Task: estimate the DFT-PBEsol result for HfO2 + 6.25 at.% Sc (cation basis), orthorhombic Pbca, antipolar, with 1.56% of O sites empty to balance the dopant charge (in-plane lattice fixed to the polar phase's (001) plane at +3% biaxial strain, most stable orientation of this phase, one Hf30Sc2O63 special quasirandom structure) (remark: not checked against measurements).
Answer: relative energy with respect to the ferroelectric Pca2_1 film -28.5 meV per formula unit

Q: What does DFT (LDA) give for Er-doped, O-deficient tetragonal Hf0.5Zr0.5O2 (P42/nmc) with Er on 6.25% of cation sites and compensating vacancies on 1.56% of O sites (in-plane lattice fixed to the polar phase's (111) plane at -2% biaxial strain, most stable orientation of this phase, one Hf15Zr15Er2O63 special quasirandom structure) (remark: the same calculation in r2SCAN+rVV10 missed its lab check; the tetragonal cell is distorted, and is tetragonal only on average)?
A: The relative energy with respect to the ferroelectric Pca2_1 film is -14.6 meV per formula unit.